{"compound": "Al(C₂H₅)₃(ads) on NiAl(100) with Al termination", "method": "r2SCAN+rVV10//rev-vdW-DF2", "remark": "the same calculation in rev-vdW-DF2 missed its lab check on binding energies; some starts fell apart, so it may be short-lived", "ΔG_ads (harmonic approximation, 200 °C, 10 Pa) [eV]": -0.29, "ΔG_ads (harmonic approximation, 300 °C, 10 Pa) [eV]": 0.00, "ΔG_ads (harmonic approximation, 400 °C, 10 Pa) [eV]": 0.29}
{"compound": "ZrCl₃ adsorbed on Al-terminated D023-ZrAl₃(110)", "method": "r2SCAN+rVV10//rev-vdW-DF2", "remark": "the same calculation in rev-vdW-DF2 missed its lab check on binding energies", "ΔG_ads (harmonic approximation, 200 °C, 10 Pa) [eV]": -1.55, "ΔG_ads (harmonic approximation, 300 °C, 10 Pa) [eV]": -1.27, "ΔG_ads (harmonic approximation, 400 °C, 10 Pa) [eV]": -1.00}
{"compound": "AlH2(acac) adsorbed on Al/Cu-terminated η2-CuAl(001) (axes b < c < a)", "system": "acac: acetylacetonate", "method": "optB88-vdW//rev-vdW-DF2", "remark": "the same calculation in rev-vdW-DF2 missed its lab check on binding energies", "ΔG_ads (harmonic approximation, 200 °C, 10 Pa) [eV]": -1.34, "ΔG_ads (harmonic approximation, 300 °C, 10 Pa) [eV]": -1.02, "ΔG_ads (harmonic approximation, 400 °C, 10 Pa) [eV]": -0.70}